First-principles data

PBEsol predicts that CdHg4S5 in I-4 has a G_VRH of 16.05 GPa, an E_VRH of 44.24 GPa, an elastic tensor component C11 of 77.54 GPa, an elastic tensor component C12 of 48.97 GPa, an elastic tensor component C13 of 54.80 GPa and an elastic tensor component C33 of 71.77 GPa.